First-principles data

1. Na6H4ClF (C2/m): DFT-HSE06 E_form -0.90 eV/atom